Simulation summary

NaNiSO4F (C2/c), Li substituting for Na, 1 in 4
functional: HLE16
remark: not the ground state
total magnetic moment per cell: 8.001 Bohr magnetons
maximum spin magnetic moment on a single atom: 1.605 Bohr magnetons

trigonal ScIn$_{2}$N$_{3}$ (P3m1), neutral missing In atom ($\mathrm{v_{In}}$) (site 2 of 2), periodic cell with 24 atoms
functional: DFT-LDA
total magnetic moment per cell: 2.943 Bohr magnetons
maximum spin magnetic moment on a single atom: 0.708 Bohr magnetons

monoclinic Tl$_{4}$ZrS$_{4}$ (C2/m), Zn-on-Tl substitution ($\mathrm{Zn_{Tl}}$) (4-fold site), 1-in-12 replacement
functional: r2SCAN+rVV10
remark: doubtful: the k-mesh, or the interpolation on it, may be too coarse
total magnetic moment per cell: 0.333 Bohr magnetons
maximum spin magnetic moment on a single atom: 0.014 Bohr magnetons

rhombohedral Mg$_{2}$ScNbO$_{6}$ (R3), Ru-on-Nb substitution ($\mathrm{Ru_{Nb}}$), 1-in-4 replacement
functional: r2SCAN+D3(BJ)
total magnetic moment per cell: 3 Bohr magnetons
maximum spin magnetic moment on a single atom: 1.781 Bohr magnetons

PdF4 (I41md), Ag substituting for Pd, 1 in 8
functional: r2SCAN+D3(BJ)-ATM
total magnetic moment per cell: 1 Bohr magnetons
maximum spin magnetic moment on a single atom: 0.282 Bohr magnetons

wolframite-type iron vanadate, neutral native O interstitial ($\mathrm{O_{i}}$), periodic cell with 24 atoms
functional: r2SCAN+rVV10
remark: not the ground state
total magnetic moment per cell: 20 Bohr magnetons
maximum spin magnetic moment on a single atom: 3.909 Bohr magnetons

α-gallium telluride, Ni-on-Ga substitution ($\mathrm{Ni_{Ga}}$) (site 1 of 3), 1-in-18 replacement
functional: r2SCAN+D3(BJ)
remark: doubtful: the moment doesn't fit the electron count, so bands are partly filled on this k-mesh
total magnetic moment per cell: 1.248 Bohr magnetons
maximum spin magnetic moment on a single atom: 0.949 Bohr magnetons

KTiPSe5 (P-1), neutral P-on-Se antisite (site 4 of 4), 32-atom cell
functional: r2SCAN+D3(BJ)-ATM
total magnetic moment per cell: 1 Bohr magnetons
maximum spin magnetic moment on a single atom: 0.330 Bohr magnetons

monoclinic HfS$_{3}$ (hafnium trisulfide) (P2$_{1}$/m), Cd-on-S substitution ($\mathrm{Cd_{S}}$) (site 3 of 3), 1-in-24 replacement
functional: r2SCAN+D3(BJ)
remark: doubtful: the moment doesn't fit the electron count, so bands are partly filled on this k-mesh
total magnetic moment per cell: 0.667 Bohr magnetons
maximum spin magnetic moment on a single atom: 0.055 Bohr magnetons

tetragonal BeH$_{2}$ (beryllium hydride) (I$\bar{4}$2d), neutral missing H atom ($\mathrm{v_{H}}$), periodic cell with 48 atoms
functional: Hartree-Fock
total magnetic moment per cell: 1 Bohr magnetons
maximum spin magnetic moment on a single atom: 0.059 Bohr magnetons

rhombohedral Sc$_{2}$CdSnO$_{6}$ (R3), Ti-on-Sc substitution ($\mathrm{Ti_{Sc}}$) (site 2 of 2), 1-in-8 replacement
functional: r2SCAN+D3(BJ)
total magnetic moment per cell: 0.926 Bohr magnetons
maximum spin magnetic moment on a single atom: 0.689 Bohr magnetons

ZrBr2I2 (P-1), Ta substituting for Zr, 1 in 6
functional: r2SCAN+D3(BJ)
total magnetic moment per cell: 1 Bohr magnetons
maximum spin magnetic moment on a single atom: 0.635 Bohr magnetons